Simulation summary

Cs₂InBiBr₅Cl (I4mm, no. 107) / PET-OMat-S (machine-learned potential) (remark: doubtful: the cell and its end members may not have kept one structure) / energy of mixing ΔE_mix (reference states: Cs₂InBiCl₆ and Cs₂InBiBr₆, both in space group Fm3̄m): 0.547 meV/atom